Simulation summary

formula, space group, system, method, remark, relative energy vs. the R3̄ polymorph [meV per atom]
PtAgF6, R-3, started as P-1, RPA@r2SCAN, -, 0.05
HgMoF₆, Fm3̄m, -, vdW-DF2, -, 69.48
Ba2LuBiO6, C2/m, -, DFT (PBEsol), -, -0.19
MgAgCl₃, P3̄1m, -, r2SCAN+D4, doubtful: it includes the strain energy of another functional's geometry, 17.87